1. Ga2PAs [Pmn21], +2% biaxial strain in the (001) plane, other dimensions held: DFT (PBEsol) hole conductivity effective mass (directional harmonic mean) 0.120 m_0, strain-induced change in total energy 8.873 meV per atom, average in-plane normal stress (+ tensile, − compressive) 3.199 GPa
2. magnesium zinc oxide Mg3Zn2O5 [I4/mmm]: DFT (r2SCAN) hole conductivity effective mass (directional harmonic mean) 0.859 m_0
3. bismuth selenide [Pnma]: PBE+D3(BJ) (remark: doubtful) hole conductivity effective mass (directional harmonic mean) 0.331 m_0; vs observed: Bi2Se3 (R-3m): hole mass 0.12 m_e
4. brookite (titanium dioxide), -1% uniaxial strain along [001]: DFT (PBE) hole conductivity effective mass (directional harmonic mean) 1.529 m_0, strain-induced change in total energy 0.717 meV per atom, uniaxial stress (tension positive) -2.005 GPa; vs observed: unstrained TiO2 (anatase, I41/amd): hole mass 0.8 m_e (298 K)
5. NaLiAsPN4 [I-4], +1.5% uniaxial strain along [001]: DFT-LDA (remark: doubtful) hole conductivity effective mass (directional harmonic mean) 1.410 m_0
6. sodium titanium oxide Na2TiO3 [C2/c], -0.5% uniaxial strain along [001]: DFT (PBEsol) (remark: doubtful) hole conductivity effective mass (directional harmonic mean) 1.437 m_0
7. Cd6SeTe5 [Cm]: PBE+D3 hole conductivity effective mass (directional harmonic mean) 0.149 m_0
8. YAlBN3 [Cmcm]: rev-vdW-DF2 hole conductivity effective mass (directional harmonic mean) 0.894 m_0
9. CaGaGeH [P3m1]: DFT-LDA (remark: doubtful: the gap is so narrow that the bands may be inverted) hole conductivity effective mass (directional harmonic mean) 0.230 m_0
10. Si3GeN4SeO [P1], +0.75% biaxial strain in the (100) plane: PBE+D3(BJ) (remark: doubtful) hole conductivity effective mass (directional harmonic mean) 3.068 m_0
11. lithium scandium niobium nitride Li4ScNbN4 [P2/m], -3% uniaxial strain along [100], other dimensions held: DFT (PBE) hole conductivity effective mass (directional harmonic mean) 0.466 m_0
12. zirconium titanate [I-4m2], +2% biaxial strain in the (001) plane: WC hole conductivity effective mass (directional harmonic mean) 2.172 m_0